Computed values

orthorhombic HfO₂ (space group Pbca, antipolar), in-plane cell vectors of the polar phase's (101) plane scaled by -2% biaxial strain, own orientation of lowest energy | LDA (remark: not checked against measurements) | energy relative to the polar Pca21 film -27.7 meV per formula unit
TaN(001)/a-HfO₂/TaN(001) stack with 4.8 extra O atoms per nm², Hf atom (bonded to 7 O at 2.04 to 2.38 Å and 1 N at 2.36 Å; 2.5 Å into the amorphous HfO2 from the electrode's outer plane) in a stack | r²SCAN (remark: one small model of the interface; the stack has a lower, rebuilt form) | Bader charge of Hf (ground state) 2.70 e | gain of electrons on the atom with a core hole (in the bands within about 1 eV of the Fermi level) 0.42
GaAs:Sn (F-43m, N_Sn = 8.1×10²⁰ cm⁻³, 3.7% of Ga sites), periodic dopants in charge state q = 0, undoped lattice parameters from r2SCAN, w/o SOC | HSE06 on r2SCAN geometries (remark: not checked against measurements) | energy of the conduction valley at L relative to the band edge (undoped host) 0.405 eV | change on doping in the energy of the conduction valley at L relative to the band edge 0.007 eV
clean Si(001) 2×1 surface, four-dimer cell, reaction GeH4(g) → GeH3* + H* (dissociative adsorption) at the two atoms of one dimer (bare Si and bare Si), in-plane supercell area 1.18 nm² | HSE06-D3(BJ)//r2SCAN+rVV10 (remark: not checked against measurements) | adsorption energy before reaction (negative if bound) -0.60 eV | reaction energy (from the separated reactants to the product) -2.42 eV
GaS(1L)/Ga₂S₃(1L) stack (polar Ga₂S₃, α-In₂Se₃ prototype), 1×1 on 1×1 cells, the polar layer strained to fit | r2SCAN+rVV10 (remark: not checked against measurements) | biaxial strain of the α-In2Se3-type Ga2S3 layer -0.46 % | magnitude of the electrostatic potential step across a lone α-In2Se3-type Ga2S3 layer on this lattice 1.611 V | biaxial strain of the GaS layer 0.00 %
(110) superlattice composed of the perovskites SrTiO₃ and BaTiO₃, 3 and 1 cation planes in turn, stress-free, space group Pm, pseudocubic axes a ≤ b, single domain at 0 K and fixed strain | LDA (remark: the same calculation in r2SCAN+rVV10 missed its lab check; a very soft mode makes the permittivity uncertain normal to the layers; functionals disagree over twofold along one direction; functionals disagree on how polar it is; the cell is polar, so this may be a frozen ferroelectric's response; omits the quantum motion that keeps real SrTiO3 non-polar) | lowest principal static permittivity 458 | middle principal static permittivity 1120 | highest principal static permittivity 1840
adsorbate-free Ru (0001) facet, C atom (bonded to 3 H and O) of intact adsorbed SiMe3(OMe), areal coverage of 0.99 per square nanometer | RPBE ΔSCF on r2SCAN+rVV10 geometries (remark: its lab check passed, but had no case like this) | core-level C 1s binding energy (from the Fermi level, calibrated to one measured line) 286.05 eV
amorphous In-Ga-Zn-O (In:Ga:Zn = 2:1:1), O atom (bonded to 3 In and 1 Zn at 1.96 to 2.30 Å), quenched structure 4, no defects | r²SCAN (remark: such values missed their lab check; a learned potential made the glass) | quadrupole coupling C_Q of ¹⁷O -2.25 MHz | field-gradient asymmetry η 0.30
one Ta adatom on free-standing monolayer 1H-MoS₂ with one Mo replaced by Re | RPBE on r2SCAN+rVV10 geometries (remark: the same calculation in r2SCAN+rVV10 missed its lab check; a lower state that displaces an atom of the sheet isn't counted) | binding energy (at its deepest site, against the free atom, positive if bound) 5.13 eV | energy relative to an adatom on the pristine sheet (at its deepest site) -2.82 eV
AlN in the flat-layer P6_3/mmc-type hexagonal structure (planarity imposed), cation sites 18.8% occupied by Zr and 6.25% vacant for charge neutrality, 0 GPa, Al₃₆Zr₉N₄₈ quasirandom supercell, single configuration | LDA (remark: not checked against measurements) | energy relative to the wurtzite phase 67.9 meV per formula unit
gas-phase dissociative electron attachment e⁻ + SnCl2(NEtMe) → SnCl2⁻ + NEtMe | r2SCAN-D4//ωB97X-D3(BJ) (remark: not checked against measurements) | thermochemical threshold energy at 0 K -0.57 eV
β-Si₃N₄(0001) with 6.0 OH/nm² and 6.0 NH/nm², reaction O-H* + Ru(acac)3 → O-Ru(acac)2* + Hacac (Ru(acac)3 = tris(acetylacetonato)ruthenium), 1.50 nm² surface unit cell, gas-phase pressure of 10 Pa | transition-state theory on rev-vdW-DF2//r2SCAN+rVV10 (remark: not checked against measurements; a lower, reacted state exists; the slab has a lower form) | Arrhenius activation energy of desorption of the gaseous product (250 °C) 1.11 eV | log10 of the rate constant of desorption of the gaseous product in s⁻¹ (250 °C) 8.5
a-InGaZnO₄ at a low density of 5.53 g/cm³, Ga atom (with a share of the trapped electrons; neighbours O at 1.87, 1.87 and 1.88 Å; nearest metal In at 2.60 Å; 3.42 Å from the defect) at interstitial H (charge -1; as a hydroxyl; nearest metals Zn at 2.3 Å, In at 2.6 Å, Zn at 2.9 Å, In at 2.9 Å and Ga at 2.9 Å) | r2SCAN ΔSCF (remark: not checked against measurements; a learned potential made the glass; metals trap two of the electrons, and in HSE06 such forms are almost never as stable as charge +1; without the cell's charged background, about 0.2 eV higher per unit of positive charge) | core-level Ga 2p binding-energy shift (relative to its element's mean in the defect-free film) -0.29 eV
Ti on W's site beside an adatom of H in free-standing monolayer 2H-WS2 | r2SCAN+rVV10 with spin–orbit coupling (remark: depends on the cell's size; the same atoms are lower as another defect; such values missed their lab check) | transition level above valence band (+1/0) -0.29 eV | transition level below conduction band (+1/0) 2.00 eV | transition level relative to the vacuum level (+1/0) -6.01 eV
*HCHO → *HCO + *H on Al₃Ta(110) (Al-terminated) | harmonic transition-state theory on RPBE//rev-vdW-DF2 (remark: a lower minimum than the products' lies just after the saddle) | log10 of the backward rate constant in s⁻¹ (300 °C, per site at unit coverages) 13.1
the reaction cyclo[C(CH2CH3)(SiCl)CHCHCHCH]* → (EtCp)* + SiCl* on Ni/Si-terminated NiSi(111) | optB88-vdW//rev-vdW-DF2 (remark: the same calculation in rev-vdW-DF2 missed its lab check; the surface itself rearranges) | activation barrier from the adsorbed reactant 0.65 eV
amorphous In-Zn-O with In:Zn = 5:1, O atom (bonded to 4 In; 3.22 Å from the defect) at interstitial H (charge -1; as a hydroxyl; nearest metals Zn at 2.5 Å, In at 2.6 Å, In at 2.8 Å, In at 2.9 Å and In at 2.9 Å) | HSE06 on r2SCAN geometries (remark: such values missed their lab check; a learned potential made the glass; it may ionize in a larger cell; metals trap two of the electrons, and in HSE06 such forms are almost never as stable as charge +1; includes a lasting rearrangement of the glass) | quadrupole coupling C_Q of ¹⁷O 3.00 MHz
CH₂C(CH₂)OH(ads) → CH₂C(CH)OH(ads) + H(ads) on the Ir(111) surface | optB88-vdW//rev-vdW-DF2 (remark: the same calculation in rev-vdW-DF2 missed its lab check) | activation barrier from the adsorbed reactant 0.72 eV
amorphous In-Ga-Zn-O (In:Ga:Zn = 3:1:2), O atom (bonded to 1 In, 1 Ga and 1 Zn; 3.92 Å from the defect) at interstitial H (charge -1; as a hydroxyl; nearest metals In at 2.6 Å, In at 2.7 Å, In at 3.0 Å, In at 3.0 Å and In at 3.1 Å) | HSE06 on r2SCAN geometries (remark: such values missed their lab check; a learned potential made the glass; the structure isn't a minimum in HSE06; it may ionize in a larger cell; metals trap two of the electrons, and in HSE06 such forms are almost never as stable as charge +1; includes a lasting rearrangement of the glass) | quadrupole coupling C_Q of ¹⁷O 6.14 MHz
surface reaction CHCCHCHC* → CHCCH* + CHC* on the N termination of ε-phase TaN(101̄1) | rev-vdW-DF2 (remark: not checked against measurements) | reaction energy (each species adsorbed separately) -0.33 eV
the gas-phase ion-pair formation e⁻ + Fe(CO)3(NCMe) → Fe(CO)2(NCMe)⁻ + CO⁺ + e⁻, NCMe: acetonitrile | ωB97M-V//ωB97X-D3(BJ) (remark: not checked against measurements; spin-contaminated) | thermochemical threshold energy at 0 K 14.83 eV
amorphous In-Zn oxide (In:Zn = 1:1), O atom (bonded to 1 In and 2 Zn; 2.94 Å from the defect) at interstitial H (charge +1; as a hydroxyl; nearest metals In at 2.6 Å, Zn at 2.6 Å, In at 2.7 Å, In at 2.9 Å and In at 3.0 Å) | r²SCAN (remark: such values missed their lab check; a learned potential made the glass; includes a lasting rearrangement of the glass) | quadrupole coupling C_Q of ¹⁷O 4.60 MHz | field-gradient asymmetry η 0.80
the aqueous cleavage of the Ge-Ge bond of GeH2(OH)-GeH3 (a cluster model of germanium) by HF2⁻, 3 further explicit waters, etchant at 1 mol/L, an alternative to the lowest path found, associative path | ωB97M-V/C-PCM//B3LYP-D4 (remark: this method missed its lab check; ωB97M-V's barriers for Ge and SiGe are far above those from measured etch rates) | Gibbs energy barrier at 25 °C (largest rise from the reactants or any minimum reached first) 123.4 kJ/mol
SiI3N(C(CH3)(NCH3))(CH3) adsorbed on Ru/Si-terminated CsCl-type RuSi(110) | rev-vdW-DF2 (remark: a lower, chelated state may have been missed) | shortest bond from adsorbate N to surface Ru 2.31 Å | shortest bond from adsorbate I to surface Ru 2.75 Å | longest C-N bond length within the adsorbate 1.48 Å | C-C bond length within the adsorbate 1.51 Å | N-Si bond length within the adsorbate 1.75 Å | longest Si-I bond length within the adsorbate 2.51 Å